DFT results

CrNaF6 (Fm-3m); PET-OMat-S (machine-learned potential); bulk modulus 22 GPa